hydroxylated hexagonal La2O3(0001), with 10.0 OH per nm², N atom (in C9H17N2Zr; bonded to 2 C and Zr; accepting an H bond from O; one of 2 alike) of the adsorbed product of the step O-H* + ZrCp(NMe2)3 → O-Zr(C5H5)(NMe2)2* + HNMe2, coverage 0.83 per nm² by HSE06 ΔSCF on r²SCAN+rVV10 geometries (remark: not checked against measurements; one of several forms of this termination; the surface is metastable, as it has a lower form; the product may have lower forms; a little less sure, as it converged slowly) => ΔBE N 1s vs. isolated ZrCp(NMe2)3 molecule (N bonded to 2 C and Zr, 3-atom average) -1.70 eV
gas-phase reaction [Sc(SiH3)3]2 → 2 Sc(SiH3)3 by a collision-limit estimate on PBE0-D3(BJ) (remark: not checked against measurements) => log10 of an upper bound on the high-pressure rate constant in s⁻¹ at 200 °C -18.8, log10 of an upper bound on the high-pressure rate constant in s⁻¹ at 300 °C -11.7, log10 of an upper bound on the high-pressure rate constant in s⁻¹ at 400 °C -6.8
amorphous GaZnO_x (Ga/Zn = 1/1), Zn atom (bonded to 5 O; 3.57 Å from the defect) at an O vacancy holding one H (charge -1; as H on metal; the missing O was bonded to 1 Ga and 2 Zn; nearest metals Zn at 1.5 Å, Zn at 2.1 Å, Ga at 2.7 Å, Ga at 2.9 Å and Ga at 3.4 Å) by DFT-r2SCAN (remark: such values missed their lab check; a learned potential made the glass; metals trap two of the electrons) => ⁶⁷Zn quadrupolar coupling constant C_Q -14.2 MHz, asymmetry ηQ of the quadrupole coupling tensor 0.41
isolated W adatom on a pseudomorphic Pt monolayer on Ir(111) by DFT-PBEsol (remark: the same calculation in r2SCAN+rVV10 missed its lab check on metal adatoms; the added element's arrangement is assumed) => adatom adsorption energy, E_ads = E(slab+atom) − E(slab) − E(atom) -5.642 eV
the reaction Ru(Me-amd)2(CO)2* → Ru(CH3NC(CH3)NCH2)(Me-amd)(CO)2* + H* on Ru(0001) precovered with 23.9 B per nm², 1.59 nm² cell, Me-amd: N,N'-dimethylacetamidinate by harmonic transition-state theory on optB88-vdW//rev-vdW-DF2 (remark: the same calculation in rev-vdW-DF2 missed its lab check on clean surfaces' barriers; the surface itself rearranges; the saddle has no imaginary mode on a rigid slab; the search may have missed a lower arrangement of the layer; may be too fast, as any rise to the separated fragments isn't counted) => log10 k_fwd (s⁻¹) at 200 °C 3.4, log10 k_fwd (s⁻¹) at 300 °C 4.9, log10 k_fwd (s⁻¹) at 400 °C 5.9
Ru2Al3 in I4/mmm, freestanding NW (wire axis ∥ [110], D = 1.09 nm), 30 atoms per unit cell, composition Al18Ru12 by RPBE on rescaled r²SCAN geometries (remark: functionals differ widely on its moments; its moments gain little, and may vanish with more k-points) => maximum atomic magnetic moment 0.00 μ_B
β-Ga2O3, Mn_Ga, octahedrally coordinated Ga site, q = 0, 4 unpaired electrons, nd = 1e20 cm⁻³, cell setting with b < c < a by PBEsol (partly with r²SCAN force constants) + T-matrix and Boltzmann transport (remark: the same calculation in r2SCAN missed its lab check; leaves out scattering by the defect's spin or reorientation) => lattice contribution to the thermal conductivity parallel to a at room temperature 12.2 W/mK, b-axis lattice thermal conductivity κ_lat at room temperature 20.2 W/mK, lattice thermal conductivity κL along c* at room temperature 16.1 W/mK
MoO2Cl2 adsorbed on Si-terminated tetragonal MoSi2(112) precovered with 4.0 N(CH3)2 per nm², 1.24 nm² cell by optB88-vdW//rev-vdW-DF2 (remark: the same calculation in rev-vdW-DF2 missed its lab check on clean surfaces; the surface itself rearranges; it may split as it lands; an adsorbed state may be short-lived) => adsorption energy penalty vs. the clean surface (positive = weaker binding) 0.21 eV
gaseous SiH2F, name: fluorosilyl radical by binary-encounter-Bethe (BEB) theory on G0W0 levels//ωB97X-D3(BJ) (remark: not checked against measurements) => total electron-impact ionization cross section at 10 eV 0.0726 Å², total electron-impact ionization cross section at 12 eV 0.281 Å², total electron-impact ionization cross section at 15 eV 0.702 Å², total electron-impact ionization cross section at 20 eV 1.70 Å², total electron-impact ionization cross section at 30 eV 3.31 Å², total electron-impact ionization cross section at 50 eV 4.60 Å²
amorphous InZnO_x (In/Zn = 1/2), Zn atom (bonded to 4 O; 2.95 Å from the defect) at an O vacancy (charge +2; the missing O was bonded to 1 In and 3 Zn; nearest metals Zn at 2.3 Å, In at 2.4 Å, Zn at 2.8 Å, Zn at 2.9 Å and Zn at 3.0 Å) by DFT-r2SCAN (remark: such values missed their lab check; a learned potential made the glass; the sign means little, as η is near 1) => ⁶⁷Zn quadrupolar coupling constant C_Q 23.9 MHz, asymmetry ηQ of the quadrupole coupling tensor 0.91
Si(111), with one H on each top Si atom, then modified (added HCl: 1.7 per nm²), recoil ejection of H from the surface, kick along the outward normal to the H atom, which has 1 H-Si bond to the surface and is outermost, 1.15 nm² cell at 0 K by DFT-r2SCAN (remark: this method missed its lab check on differences between elements' cohesive energies) => rigid dissociation energy for loss of neutral H (no atoms relaxed) 3.65 eV
ordered Hf0.5Zr0.5O2 in Pc, La_Hf-C_O complex, polar orthorhombic phase, Hf and Zr in alternate (001) planes, charge -1, at a 4-fold site of O, C1 symmetry, local vibrational mode: the only one, an asymmetric Zr-C-Hf stretch by HSE06 at r²SCAN's lattice (remark: its lab check passed, but had no case like this) => vibrational frequency in the harmonic approximation 871 cm-1
V_As near the interface of coherently strained In0.5Ga0.5As on InP(001), 6.6 Å into In0.5Ga0.5As from interface no. 1, site having 2 Ga and 2 In atoms as bonding partners by HISS (remark: one site in one model; one charge is only metastable; the defect moves or rebonds away from this site; not converged with the cell's size; the same calculation in HSE06 missed its lab check) => thermodynamic charge transition level ε(-1/-3) referenced to the In0.5Ga0.5As valence band maximum 1.27 eV, thermodynamic charge transition level ε(-2/-3) referenced to the In0.5Ga0.5As valence band maximum 1.13 eV
ZrO2(001) (monoclinic, clean surface), ordered monolayer of the sulfonic acid C10H5F17O3S (R-SO3H → RSO3* + H*, R = 1H,1H,2H,2H-perfluorodecyl, H* on a surface anion), Γ = 3.73 molecules nm⁻², 1/cell by optB88-vdW on rev-vdW-DF2 geometries (remark: this kind of calculation missed its lab check; such changes were mostly too negative; the surface may rebuild to a lower form) => Φ_coated − Φ_uncoated (step in E_vac at zero band bending) 0.78 eV
clean W(100), one impact of a neutral 8 eV He atom, normal incidence, impact parameter 1.87 Å to a topmost W and 0.60 Å to a second W 1.5 Å below the top, T = 0 K by r²SCAN molecular dynamics (remark: not checked against measurements; one trajectory, not a mean) => residual broken-bond count in the slab 0.00
amorphous InGaZnO4 with a surface OH density of 6.9 nm⁻², band of the O-H stretch of hydrogen-bonded OH bonded to Al, Ga and In (one mode per cell) at the reacting site after the step O-H* + O-AlMe2* → (O)2AlMe* + CH4 (earlier: AlMe3 monomer binds at O-H and loses Me as CH4), cell area 1.2 nm² by DFT-PBEsol (remark: not checked against measurements; one small patch, and a learned potential made the glass; another conformer than in r2SCAN+rVV10; the product may have lower forms; rough, from few k-points) => IR band intensity per simulation cell (sum over both field directions parallel to the surface) 3100 km/mol
wurtzite AlN, Zr_Al-S_N complex, charge -1, spin 1/2, about C1 symmetry, nucleus: Al with 3 N at 1.85 to 1.87 Å and 1 S at 2.18 Å, 3.76 Å from the atom with the most spin by PBEsol on HSE06 geometries (remark: the ground state is unsure) => quadrupole coupling constant CQ(²⁷Al) 8.25 MHz, ∫(ρ↑ − ρ↓) dV over the atom's Voronoi cell 0.019 electrons
BH3(a) → BH2(a) + H(a) on Rh(211) precovered with 1.7 hexafluoroacetylacetonato ligands/nm², 1.78 nm² cell, hfac: hexafluoroacetylacetonate by harmonic transition-state theory on rev-vdW-DF2 (remark: this method missed its lab check on clean surfaces' barriers; the layer has a lower arrangement that the search missed; the search may have missed a lower arrangement of the layer; any barrier to entering the layer is left out) => log10 of the probability of reaction per impinging gas molecule at 300 °C, provided the layer does not block it 0.0
the reaction SiBr2Cl2* → SiBr2Cl* + Cl* on Si-terminated HfSi(210) (axes b < c < a) by harmonic transition-state theory on RPBE//rev-vdW-DF2 (remark: the saddle is mainly another motion than the bond's breaking; the reactant is unbound in this method, so this means little) => log10 k_fwd (s⁻¹) at 200 °C 8.5, log10 k_fwd (s⁻¹) at 300 °C 9.2, log10 k_fwd (s⁻¹) at 400 °C 9.7
amorphous GaZnO_x (Ga/Zn = 5/1), O atom (bonded to 3 Ga; 3.36 Å from the defect) at an O vacancy (charge +2; the missing O was bonded to 3 Ga; nearest metals Ga at 1.8 Å, Ga at 1.9 Å, Ga at 2.6 Å, Ga at 3.2 Å and Ga at 3.3 Å) by HSE06 on r²SCAN geometries (remark: such values missed their lab check; a learned potential made the glass; includes a lasting rearrangement of the glass) => nuclear quadrupole coupling constant C_Q of ¹⁷O 5.44 MHz
TS3 for W-O bond rupture in the WO3 model cluster WO2(OH)-OWO2OH by H2O2 in water, with the O-O bond of H2O2 unbroken, 3 further explicit waters, etchant at 1 mol/L, a path on which the metal first binds the new group; at this point: W-O breaks and H transfer by ωB97M-V/SMD//B3LYP-D4 => W-O WBO (bond to leaving group) 0.73, partial charge on the central W from IAO population analysis 2.07 e, IAO charge q(O) of the leaving atom -0.82 e
reaction TiCpCl3* → TiCpCl2* + Cl* on Si-terminated C49-TiSi2(021) (axes a < c < b) by optB88-vdW//rev-vdW-DF2 (remark: the same calculation in rev-vdW-DF2 missed its lab check; an adsorbed state has a lower form, perhaps behind a barrier; DFT didn't follow the whole path) => forward barrier Ea,fwd, referenced to the adsorbed reactant 0.16 eV
amorphous In-Ga-Zn-O (In:Ga:Zn = 1:4:1), Ga atom (bonded to 4 O at 1.80 to 1.98 Å), sample 6, generated by quenching, no defect introduced by HSE06 on r²SCAN geometries (remark: such values missed their lab check; a learned potential made the glass) => gallium-71 quadrupolar coupling C_Q 29.4 MHz
β-phase Si3N4 (0001) surface with areal densities of 6.0 NH2/nm² and 6.0 NH/nm², band of the antisymmetric Si-N stretch of N bonded to Hf and two Si (one mode per cell) at the reacting site after the step N-HfCl(NH2)2* + NH3 → N-Hf(NH2)3* + HCl (earlier: HfCl4 binds at N-H and loses Cl as HCl, then NH3 replaces the grafted group's Cl with NH2, releasing HCl (twice)), cell area 1.5 nm² by DFT-PBEsol (remark: not checked against measurements; the product may have lower forms; rough, from few k-points) => IR band intensity per simulation cell (sum over both field directions parallel to the surface) 870 km/mol
gaseous LaCl2(NHtBu), name: (tert-butylamido)dichlorolanthanum by PBE0-D3(BJ)//ωB97X-D3(BJ) (remark: not checked against measurements) => vertical ionization potential 8.41 eV, adiabatic ionisation energy to the rearranged cation 7.66 eV, vertical first electron affinity 0.91 eV, AEA 0.99 eV, vertical detachment energy of the anion 1.11 eV
amorphous In-Ga-Zn-O (In:Ga:Zn = 1:2:1), O atom (bonded to 1 In and 2 Ga; 3.18 Å from the defect) at an O vacancy holding two H (charge 0; as two H on metals; the missing O was bonded to 1 In, 1 Ga and 1 Zn; nearest metals Zn at 1.8 Å, Ga at 2.1 Å, In at 2.6 Å, Ga at 3.1 Å and Ga at 3.2 Å) by DFT-r2SCAN (remark: not checked against measurements; a learned potential made the glass; with the core hole its sign may differ) => initial-state O 1s core-level shift (CLS) from the mean O binding energy in the defect-free film -0.12 eV, initial-state contribution to the O 1s binding energy shift, referenced to the same atom with no defect present 0.04 eV
rutile TiO2 in P42/mnm, Ta_Ti, charge 0, spin 1/2, about C2v symmetry, nucleus: O with 3 Ti at 1.86 to 2.03 Å, 2.03 Å from the atom with the most spin, mean of 2 alike, the higher in isotropic coupling's size of 2 such by DFT-HSE06 (remark: the defect's images may have set the spin's place) => ¹⁷O isotropic hyperfine coupling constant 6.03 MHz, A_dip(¹⁷O) (A∥ = A_iso + 2A_dip) -2.69 MHz, ∫(ρ↑ − ρ↓) dV over the atom's Voronoi cell 0.014 electrons, site-projected net spin of s character (PAW sphere) -0.001 electrons, integrated p spin density inside the atomic PAW sphere -0.008 electrons
the gas-phase oxidative addition RuCl4 + N2H4 → Ru(NH2)2Cl4 by ωB97X-D3(BJ) (remark: a ground state's spin is unsure) => Hirshfeld atomic charge on ruthenium in reactant 1 0.51 e
O vacancy with added NH near the interface of amorphous HfO2 on amorphous In2O3, within non-crystalline In2O3, 0.6 Å from interface no. 1 by DFT-HSE06 (remark: one site in one model; a lower state of another sort isn't counted; a lower structure may be missing; the passivant doesn't stay bonded at the defect; includes a wider rearrangement of the stack; not checked against measurements) => BE w.r.t. free NH radical (EF at amorphous In2O3 VB maximum, positive = bound) 8.37 eV, binding energy of NH relative to the free radical (Fermi energy at the centre of the band gap of amorphous In2O3, positive if favourable) 4.30 eV
Ge-O bond breaking in the cluster Ge(GeH3)(OH)2-OGeH3, modelling the native oxide of germanium, by HF in aqueous solution, 1 M etchant, 3 more waters treated explicitly, associative channel by PBE0-D3(BJ)/SMD//B3LYP-D4 (remark: this method missed its lab check) => G(product complex) − G(separated reactants) at 25 °C 12.5 kJ/mol
amorphous In-Ga-Zn-O (In:Ga:Zn = 5:1:6), O atom (bonded to 3 In and 1 Ga; 2.86 Å from the defect) at an O vacancy holding two H (charge 0; as one H on metal and a hydroxyl; the missing O was bonded to 2 In and 1 Ga; nearest metals Ga at 1.9 Å, In at 2.3 Å, In at 2.5 Å, Zn at 3.2 Å and Zn at 3.8 Å) by LAK on r²SCAN geometries (remark: such values missed their lab check; a learned potential made the glass; it may ionize in a larger cell) => nuclear quadrupole coupling constant C_Q of ¹⁷O -3.38 MHz
NiSi(010) surface step CH3C(CH2)NCHCH(ad) → CH2C(CH2)NCHCH(ad) + H(ad) (Ni/Si-terminated, cell edges b < a < c) by optB88-vdW//rev-vdW-DF2 (remark: not checked against measurements) => reaction energy E_rxn, non-interacting separate adsorbates -0.07 eV